Simulation summary

When Zn on B's site in c-BN (charge 0, spin 1/2, about C3v symmetry, nucleus: B with 4 N at 1.50 to 1.58 Å, 3.19 Å from the atom with the most spin, mean of 6 alike) is calculated with DD-PBE0 on HSE06 geometries, the isotropic ¹¹B hyperfine coupling constant is -2.13 MHz, the ¹¹B anisotropic hyperfine constant b (A∥ = a + 2b) is 0.40 MHz and the atomic spin population (Voronoi partitioning) is -0.001 electrons.